{"formula": "Ni2Si", "sg": "Cmcm", "xc": "r²SCAN", "absorption of a small sphere in water (400 to 700 nm) [μm²/μm³]": 21, "absorption of a small sphere in water (700 to 1350 nm) [μm²/μm³]": 4.7}